Computed values

Cs2PbCl5Br [I4mm] / PBEsol / enthalpy of formation -1.41 eV atom⁻¹
Y4Pd3Pt [P4/mmm] / OFR2 (remark: doubtful: it includes the strain energy of another functional's geometry) / enthalpy of formation -0.95 eV atom⁻¹